Simulation summary

| Formula | System | Method | Remark | M_rms·V_cell for dopant scattering of holes (q = 0.95 Å⁻¹, states 0.27 eV from Ev) [eV Å³] |
|---|---|---|---|---|
| Nb-doped 2H-WSe2 (P63/mmc) with 3.12% of W sites substituted (5.0×10²⁰ cm⁻³) | bulk layered host at its undoped r2SCAN+rVV10 lattice constants, regularly spaced neutral dopants, without spin-orbit effects | LAK on r2SCAN+rVV10 geometries | not checked against measurements | 32 |